Calculated properties

Formula & Case & Functional & Remark & Formation energy relative to 0.875 perovskite KTaO$_{3}$ + 0.125 perovskite NaTaO$_{3}$ [meV per formula unit] \\
\hline
perovskite KTaO3 with 1 Na for K in 8 formula units & stress-free & DFT-LDA & not checked against measurements & 20.9 \\